Calculated properties

Calculations on FeHfF6 [P-1] with r2SCAN+U yield a Fe-site μ_spin magnitude (incl. SOC) of 3.49 μB.

With DFT-r2SCAN, we obtain for ZrAuAl2 [Cmcm] a volume per atom of 17.8 Å³ per atom.

With DFT-r2SCAN, we obtain for Ti2RuAl [P4/mmm] an average interband ε₂ between 800 and 2500 nm of 36.

Calculations on Ba4As2Te [I41/amd] with r2SCAN+SOC yield a valence-band spin splitting of 0.00 meV, a VB spin-splitting coefficient α of 0.00 eV Å, a SOC-induced conduction-band spin splitting of 0.00 meV and a spin-splitting coefficient α for conduction electrons of 0.00 eV Å.